First-principles data

[B3LYP-D4/C-PCM with no outer waters] dication [Ru(C2H4N4)(OH)(H2O)4]²⁺ in water, octahedral, doublet, ligand bound by 1 ring N, protonated at ring N; ligand, in any protonation state: 3-amino-1,2,4-triazole: bond length from Ru to the ligand's ring N = 2.006 Å, bond length from Ru to hydroxide = 1.921 Å, shortest bond length from Ru to water = 2.099 Å, longest bond length from Ru to water = 2.136 Å
[B3LYP-D4/C-PCM with no outer waters] dication [Ru(C7H6N2)(OH)(H2O)4]²⁺ in water, octahedral, doublet, ligand bound by 1 ring N, protonated at ring N; ligand, in any protonation state: benzimidazole: bond length from Ru to the ligand's ring N = 2.029 Å, bond length from Ru to hydroxide = 1.919 Å, shortest bond length from Ru to water = 2.107 Å, longest bond length from Ru to water = 2.128 Å